Calculations on Mo₃TlFr₂F₁₂ in R3̄m with r2SCAN+U yield an electrons per atom (filled shells, Tl 6s) of 1.9, a band centre from the valence band top (filled shells, Tl 6s) of -3.03 eV, an electrons per atom (filled shells, Tl 6p) of 0.4, a band centre from the valence band top (filled shells, Tl 6p) of -4.36 eV, an electrons per atom (filled shells, Mo 4d) of 3.8 and a band centre from the valence band top (filled shells, Mo 4d) of -2.84 eV.